First-principles data

HSE06 hybrid DFT predicts that Ga4GeSb2Se in I-42m, no. 121 has a calculated least direct gap of 0.66 eV and a calculated band gap with spin-orbit coupling of 0.46 eV.
r2SCAN meta-GGA gives the (120) surface of Ti5S4 in I4/m a surface energy of 0.88 J/m².
r2SCAN meta-GGA gives Li6MgI8 in Fm-3m a volume of 29.1 Å³ per atom.
r2SCAN meta-GGA predicts that a (001)-oriented surface of perovskite ScNdO3 has a surface energy of 1.48 J/m².
r2SCAN meta-GGA gives a (21-31)-oriented surface of TaLa6O12 in R-3, no. 148 a surface energy of 0.64 J/m².
r2SCAN+rVV10 gives a (21-30)-oriented surface of AsF5 in P63/mmc, no. 194 a surface energy of 0.10 J/m².
DFT (PBEsol) gives Ga8Ni3Y3 in Cm, no. 8 a formation energy of -0.61 eV per atom.
r2SCAN meta-GGA gives Cr2DySi2C in P4/mmm, no. 123 (remark: 4f moments left out) a net magnetic moment of 0.00 μB per atom.